Calculated properties

## gaseous Re(NH2), name: amidorhenium
ωB97X-D3(BJ) results
R_Re–N: 1.915 Å